{"compound": "Zr-Ti-Co compound ZrTi4Co", "space_group": "#123", "system": "(1 0 1)-oriented surface, 11.4 Å thick layer", "method": "r2SCAN", "mean distance to the nearest neighbour [Å]": 2.674, "distance between the film's outermost nuclei [Å]": 10.44, "shortest distance between two atoms [Å]": 2.376}
{"compound": "Ru-Pt compound Ru6Pt", "space_group": "#166", "system": "(11-20)-oriented surface, 6.7 Å thick layer", "method": "r2SCAN", "mean distance to the nearest neighbour [Å]": 2.543, "distance between the film's outermost nuclei [Å]": 5.406, "shortest distance between two atoms [Å]": 2.511}
{"compound": "In3Al2AsSb4", "space_group": "#5", "system": "(1 0 0)-oriented surface, 19.8 Å thick layer", "method": "HSE06", "mean distance to the nearest neighbour [Å]": 2.652, "distance between the film's outermost nuclei [Å]": 18.70, "shortest distance between two atoms [Å]": 2.479}
{"compound": "TaNiGe", "space_group": "Pnma", "system": "(100) surface, 6.2 Å film", "method": "r2SCAN", "mean distance to the nearest neighbour [Å]": 2.413, "distance between the film's outermost nuclei [Å]": 5.932, "shortest distance between two atoms [Å]": 2.272}
{"compound": "AuSnAs", "space_group": "C2", "system": "(100) surface, 10.0 Å film", "method": "r2SCAN", "mean distance to the nearest neighbour [Å]": 2.547, "distance between the film's outermost nuclei [Å]": 8.141, "shortest distance between two atoms [Å]": 2.462}
{"compound": "Ni2Sn3", "system": "(0001) film, about 12 Å thick, with Al for the outermost Sn", "method": "PBEsol", "mean distance to the nearest neighbour [Å]": 2.515, "height between the outermost atoms [Å]": 9.972, "distance from a replaced site to the nearest atom of the rest of the film [Å]": 2.498}
{"compound": "Ca-Ag compound Ca2Ag", "space_group": "#189", "system": "(10-10)-oriented surface, 7.1 Å thick layer", "method": "r2SCAN", "mean distance to the nearest neighbour [Å]": 3.057, "distance between the film's outermost nuclei [Å]": 5.642, "shortest distance between two atoms [Å]": 2.975}
{"compound": "Hf2V2S4Te3Se", "system": "2D sheet", "method": "r2SCAN", "mean distance to the nearest neighbour [Å]": 2.529, "height between the outermost atoms [Å]": 3.843, "lattice constant a [Å]": 7.165, "lattice constant b [Å]": 12.52, "mean distance from Te to its 3 nearest neighbours [Å]": 2.841, "mean distance from Se to its 3 nearest neighbours [Å]": 2.593}
{"compound": "Mg-Sc-Hf compound MgSc2Hf", "space_group": "#166", "system": "(10-10)-oriented surface, 9.2 Å thick layer", "method": "r2SCAN", "mean distance to the nearest neighbour [Å]": 3.051, "distance between the film's outermost nuclei [Å]": 8.811, "shortest distance between two atoms [Å]": 2.898}
{"compound": "lithium thallium titanium chloride (LiTl2TiCl6)", "space_group": "#164", "system": "(10-10)-oriented surface, 5.9 Å thick layer", "method": "HSE06", "mean distance to the nearest neighbour [Å]": 2.574, "distance between the film's outermost nuclei [Å]": 3.815, "shortest distance between two atoms [Å]": 2.372}
{"compound": "ZrNi4P2", "space_group": "P42/mnm", "system": "(001) surface, 5.3 Å film", "method": "r2SCAN", "mean distance to the nearest neighbour [Å]": 2.272, "distance between the film's outermost nuclei [Å]": 3.715, "shortest distance between two atoms [Å]": 2.189}
{"compound": "Zr2VS4Te2", "space_group": "Cm", "system": "sheet, 1 layer", "method": "r²SCAN+D3(BJ)", "mean distance to the nearest neighbour [Å]": 2.553, "height between the outermost atoms [Å]": 3.945, "lattice constant a [Å]": 3.576, "lattice constant b [Å]": 19.24}
{"compound": "AuSn4Sb2", "space_group": "C2/m", "system": "(100) surface, 11.9 Å film", "method": "r2SCAN", "mean distance to the nearest neighbour [Å]": 2.776, "distance between the film's outermost nuclei [Å]": 10.34, "shortest distance between two atoms [Å]": 2.729}
{"compound": "thorium carbide (ThC)", "system": "film with its surfaces parallel to the (001) planes, approximately 8 Å thick, with Nb on the outermost Th sites", "method": "PBEsol", "mean distance to the nearest neighbour [Å]": 2.248, "height between the outermost atoms [Å]": 4.740, "distance from a replaced site to the nearest atom of the rest of the film [Å]": 2.126}
{"compound": "calcium iron oxide (CaFeO3)", "space_group": "#62", "system": "(1 0 0)-oriented surface, 10.5 Å thick layer", "method": "r2SCAN", "mean distance to the nearest neighbour [Å]": 1.940, "distance between the film's outermost nuclei [Å]": 9.952, "shortest distance between two atoms [Å]": 1.707}
{"compound": "tin mercury sulfide (SnHgS2)", "space_group": "#166", "system": "(11-20)-oriented surface, 7.3 Å thick layer", "method": "r2SCAN", "mean distance to the nearest neighbour [Å]": 2.685, "distance between the film's outermost nuclei [Å]": 7.138, "shortest distance between two atoms [Å]": 2.406}
{"compound": "magnesium tin phosphide (MgSnP)", "system": "film with its surfaces parallel to the (100) planes, about 9 Å thick, orientation given in the ordered crystal's axes, with cadmium in place of the outermost magnesium", "method": "PBEsol", "mean distance to the nearest neighbour [Å]": 2.500, "height between the outermost atoms [Å]": 7.080, "distance from a replaced site to the nearest atom of the rest of the film [Å]": 2.453}
{"compound": "rubidium lithium cadmium sulfide (RbLiCdS2)", "space_group": "#12", "system": "(0 1 0)-oriented surface, 4.2 Å thick layer", "method": "HSE06", "mean distance to the nearest neighbour [Å]": 2.513, "distance between the film's outermost nuclei [Å]": 2.513, "shortest distance between two atoms [Å]": 2.351}
{"compound": "Sc2MnRh3", "space_group": "Cmmm", "system": "(100) surface, 8.7 Å film", "method": "r2SCAN", "mean distance to the nearest neighbour [Å]": 2.663, "distance between the film's outermost nuclei [Å]": 6.738, "shortest distance between two atoms [Å]": 2.619}
{"compound": "Cr-Pd-Cu compound CrPd3Cu3", "system": "film with its surfaces parallel to the (0001) planes, about 11 Å thick, orientation given in the ordered crystal's axes, with titanium in place of the outermost chromium", "method": "PBEsol", "mean distance to the nearest neighbour [Å]": 2.518, "height between the outermost atoms [Å]": 8.812, "distance from a replaced site to the nearest atom of the rest of the film [Å]": 2.470}
{"compound": "CrS2", "space_group": "R3m", "system": "sheet, 4 layers", "method": "r²SCAN+D3(BJ)", "mean distance to the nearest neighbour [Å]": 2.275, "height between the outermost atoms [Å]": 21.12, "mean spacing of the layers [Å]": 6.071}
{"compound": "Ru-Pt-Pd compound RuPt4Pd3", "space_group": "#139", "system": "(1 0 0)-oriented surface, 7.7 Å thick layer", "method": "r2SCAN", "mean distance to the nearest neighbour [Å]": 2.689, "distance between the film's outermost nuclei [Å]": 6.067, "shortest distance between two atoms [Å]": 2.640}
{"compound": "InSiTe3", "space_group": "#12", "system": "2D sheet, 1L", "method": "HSE06+D3", "mean distance to the nearest neighbour [Å]": 2.562, "height between the outermost atoms [Å]": 3.774, "lattice constant a [Å]": 7.053}
{"compound": "MoSi2-type Zr2Cu", "system": "(1 1 0)-oriented surface, 4.5 Å thick layer", "method": "r2SCAN", "mean distance to the nearest neighbour [Å]": 2.619, "distance between the film's outermost nuclei [Å]": 2.098, "shortest distance between two atoms [Å]": 2.619}